DFT results

transition-state theory on rev-vdW-DF2//r²SCAN+rVV10 gives the reaction Hf(NMe2)4 → C8H23HfN4* + H* (by C-H scission; Hf(NMe2)4 = tetrakis(dimethylamido)hafnium) at a full inhibitor layer of thiophene (bound by thiophene → C4H4S*; 2.7 per nm²) on bare W(110) (1.48 nm² cell, gas at 10 Pa) (remark: not checked against measurements; with estimated vibrations) an Arrhenius activation energy of the surface reaction starting from the adsorbed state at 250 °C of 0.85 eV, a log10 of the first-order rate constant for reaction of the adsorbed species, in s⁻¹, at 250 °C of 0.3, a log10 k<sub>r</sub> (reverse reaction, k<sub>r</sub> in s⁻¹) at 250 °C of 9.1 and a log10 of the probability of reaction per gas-surface collision at 250 °C of -11.7. PBE0-D3(BJ)//ωB97X-D3(BJ) gives the gas-phase ion-pair formation e⁻ + CoCp(CO)(PH3) → Co(CO)(PH3)⁺ + Cp⁻ + e⁻ (remark: not checked against measurements) an E<sub>th</sub> (thermochemical, 0 K) of 7.51 eV.